Simulation summary

Sr4Ni4Sn2Si5Ge (space group Cm) was studied in HSEsol (remark: doubtful: it includes the strain energy of another functional's geometry), where its energy of mixing from Sr2Ni2SnSi3 and Sr2Ni2SnGe3 in the Cm structure equals -3.410 meV/atom.